Computed values

When the (010) face of SiO<sub>2</sub> (silica) (Cc) (thickness t = 13.1 Å) is calculated with PBEsol, the ionization potential is 6.53 eV. In experiments on SiO2 (amorphous), the ionisation energy is 9.4 eV. We ran PBEsol on a sheet of Sn<sub>2</sub>Pt<sub>2</sub>S<sub>7</sub>Se (Cm) (2-layer) (remark: doubtful) and found that its ionization potential is 6.39 eV. When the BaMg<sub>2</sub>Sb<sub>2</sub> (10-11) surface (P-3m1) (thickness t = 7.4 Å) is calculated with LDA, the ionization potential is 4.43 eV. When the (11-20) surface of GaAlInP3 (P3m1) (4.0 Å film) is calculated with PBE, the ionization potential is 5.72 eV.